Simulation summary

r2SCAN+rVV10 predicts that C5H4BrClCuN (P21/c) has a shortest H–C distance of 1.08 angstrom, a shortest N–C distance of 1.34 angstrom, a dNN(C–C) of 1.38 angstrom, a shortest C–Cl distance of 1.73 angstrom, a shortest N–Cu distance of 1.99 angstrom and a shortest Cu–Br distance of 2.46 angstrom.

r2SCAN predicts that Zr6IrZn5 (Cmmm) has a shortest Zr–Ir distance of 2.85 angstrom and a shortest Zr–Zn distance of 2.86 angstrom.

r2SCAN+rVV10 gives CsP7 (Pbcm) a dNN(P–P) of 2.14 angstrom and a shortest Cs–P distance of 3.60 angstrom.

r2SCAN predicts that MgCo2IrC (P4/mmm) has a shortest Co–C distance of 1.93 angstrom, a shortest Ir–C distance of 2.00 angstrom and a shortest Mg–Ir distance of 2.72 angstrom.

r2SCAN gives TlSbF4 (P21/c) a shortest Sb–F distance of 1.96 angstrom and a shortest Tl–F distance of 2.65 angstrom.

r2SCAN predicts that Rh4Pt4Sb (I4/mmm) has a dNN(Rh–Rh) of 2.74 angstrom, a shortest Rh–Sb distance of 2.75 angstrom and a shortest Rh–Pt distance of 2.76 angstrom.

r2SCAN+U predicts that LaCr3Ti4O12 (Im-3) has a shortest Ti–O distance of 1.99 angstrom, a shortest Cr–O distance of 2.05 angstrom and a shortest La–O distance of 2.64 angstrom.

r2SCAN+rVV10 gives Ag4I2BrCl (I-42m) a shortest Ag–Cl distance of 2.62 angstrom, a shortest Ag–Br distance of 2.73 angstrom and a shortest Ag–I distance of 2.83 angstrom.

r2SCAN predicts that Ba4SrB3N6 (Im-3m) has a shortest B–N distance of 1.36 angstrom, a shortest Sr–N distance of 2.65 angstrom and a shortest Ba–N distance of 2.90 angstrom.

r2SCAN gives La4Ag2N (C2/m) a shortest La–N distance of 2.53 angstrom and a dNN(Ag–Ag) of 2.94 angstrom.

r2SCAN+rVV10 gives NpSb2 (Cmce) a dNN(Sb–Sb) of 2.86 angstrom and a shortest Np–Sb distance of 3.14 angstrom.

r2SCAN gives Ca5AgZn2 (I4/mcm) a dNN(Zn–Zn) of 2.55 angstrom, a shortest Ca–Zn distance of 3.13 angstrom and a shortest Ca–Ag distance of 3.30 angstrom.

r2SCAN predicts that Rb2IClF6 (P1) has a shortest I–F distance of 1.91 angstrom, a shortest Rb–F distance of 2.73 angstrom and a shortest I–Cl distance of 3.07 angstrom.

r2SCAN+rVV10 predicts that CrV2Se4S2 (P3m1) has a shortest Cr–S distance of 2.38 angstrom and a shortest V–Se distance of 2.48 angstrom.

r2SCAN gives YPd5Te (P4/mmm) a shortest Pd–Te distance of 2.68 angstrom, a dNN(Pd–Pd) of 2.89 angstrom and a shortest Y–Pd distance of 2.89 angstrom.

r2SCAN gives Sc6Co2Pd (Immm) a dNN(Co–Co) of 2.13 angstrom, a shortest Sc–Co distance of 2.51 angstrom and a shortest Sc–Pd distance of 2.80 angstrom.

r2SCAN predicts that Ir5Ga4Al (P4/mmm) has a shortest Ir–Al distance of 2.59 angstrom and a shortest Ir–Ga distance of 2.60 angstrom.

r2SCAN gives SrAu4In4 (P42/nmc) a shortest Au–In distance of 2.76 angstrom and a shortest Sr–Au distance of 3.58 angstrom.

r2SCAN gives Ti8CuAg3 (P4/mmm) a shortest Ti–Cu distance of 2.69 angstrom, a dNN(Ti–Ti) of 2.79 angstrom and a shortest Ti–Ag distance of 2.91 angstrom.

r2SCAN gives Sr2Pt3ZnSn4 (P-4m2) a shortest Pt–Sn distance of 2.66 angstrom, a shortest Zn–Sn distance of 2.72 angstrom and a shortest Sr–Sn distance of 3.49 angstrom.

r2SCAN predicts that NaLiBaGeS4 (I-4) has a shortest Ge–S distance of 2.22 angstrom, a shortest Li–S distance of 2.47 angstrom, a shortest Na–S distance of 2.76 angstrom and a shortest Ba–S distance of 3.28 angstrom.

r2SCAN gives Ca6GaAl (I4/mmm) a shortest Ca–Al distance of 3.20 angstrom, a shortest Ca–Ga distance of 3.20 angstrom and a dNN(Ca–Ca) of 3.57 angstrom.

r2SCAN gives CrMnRhGe (F-43m) a shortest Cr–Ge distance of 2.61 angstrom, a shortest Cr–Mn distance of 2.61 angstrom and a shortest Mn–Rh distance of 2.61 angstrom.

r2SCAN gives SrNiPdZn (R3m) a shortest Ni–Zn distance of 2.49 angstrom, a shortest Pd–Zn distance of 2.52 angstrom and a shortest Sr–Ni distance of 2.92 angstrom.